Computed values

AgInW2O8 (No. 13), silver monovacancy (VAg) / r2SCAN with HSE06 band edges (remark: further charges may be stable) / unpaired electron count at charge 0: 1 / unpaired electron count at charge -1: 0.00
luzonite Ga0.75Al0.25As (No. 215), small electron polaron / DFT (r2SCAN) (remark: no self-trapped carrier was found) / self-trapping energy: 0.00 eV
Ba(SCN)2 (No. 15), (001)-oriented surface, top layer N, then C, from the bulk band edges / hybrid DFT (HSE06) / electron affinity χ: 2.3 eV
K3O(NO2) (No. 108), (100)-oriented surface, top layer K, then O / DFT (r2SCAN) / change in distance of the outermost K atoms from the slab midplane on relaxation: -0.20 Å
RuIn3 (P42/mnm), interstitial H / r2SCAN with HSE06 band edges / (0/1+) defect level above the top of the valence band: 0.55 eV / (0/1+) defect level below the bottom of the conduction band: 0.02 eV
ordered Hf0.5Zr0.5O2 (No. 4), substitutional arsenic impurity at the oxygen site (AsO), 2a (0.43, 0.14, 0.37) / hybrid DFT (HSE06) (remark: further charges may be stable) / zero-phonon transition energy for hole capture by the q = -1 defect: 3.32 eV / reorganization energy for hole capture by the q = -1 defect: 0.83 eV / average vibrational quantum for hole capture by a center of charge -1: 59 meV / lower bound on the Huang–Rhys factor S for hole capture in charge state -1: 14.1 / classical activation barrier to radiationless hole capture at a centre of charge -1: 1.86 eV / peak emission energy Eem for hole capture at charge -1 (if radiative): 2.49 eV
La4Mg7Ge6 (C2/m), neutral Mg vacancy, site 2a at 0 0 0, Mg-rich / DFT (r2SCAN) / formation energy of the unrelaxed defect: 0.75 eV / net moment change: -2 μB
tetragonal rutile SnO2, vacancy–hydrogen defect pair (V_Sn–H_i) / hybrid DFT (HSE06) (remark: v_Sn–H_i(+1) can rearrange into a lower defect; the host may rearrange around v_Sn–H_i(+1); v_Sn–H_i can rearrange into a lower defect; v_Sn(0) can rearrange into a lower defect; the host may rearrange around v_Sn(0); v_Sn can rearrange into a lower defect) / binding energy Eb (> 0 is attractive) for Fermi level at the valence band maximum: 1.76 eV
cubic LaCrO3, (110)-oriented surface, top layer half a layer of O, then LaCrO, from the bulk band edges / hybrid DFT (HSE06) / IP: 6.1 eV
orthorhombic La2Ti2O7 (No. 36) / DFT (r2SCAN) / formation energy per atom: -3.6 eV atom⁻¹
C14H12CdN8S2 (No. 2), (001)-oriented surface, top layer S, then C, from the bulk band edges / hybrid DFT (HSE06) / IP: 7.5 eV
zircon-type ScVO4, substitutional molybdenum impurity at the vanadium site (Mo_V) / hybrid DFT (HSE06) (remark: further charges may be stable) / emission bandwidth at 300 K for hole capture by a center of charge 0: 0.77 eV
T-La2CuO4 (I4/mmm), (101) surface, ending in O over La, from the bulk band edges / DFT (r2SCAN) / electron affinity χ: 2.5 eV
K3NbSe4 (No. 62), substitutional fluorine impurity at the selenium site (FSe), on the 8d position, fractional coordinates 0.17, 0.57, 0.95 / r2SCAN+rVV10 with HSE06 band edges (remark: further charges may be stable) / emission bandwidth at 300 K for hole capture by a center of charge 0: 0.39 eV
CaAlO(BO3) (No. 37), (130)-oriented surface, top layer O, then Ca (out of CaB), B (out of CaB), O and 3 O, from the bulk band edges / DFT (r2SCAN) / electron affinity χ: 1.5 eV
Ba3ScTe5 (P63/mcm), (10-10) surface, ending in Ba over Te / r2SCAN+rVV10 / specific surface energy: 0.5 J m-2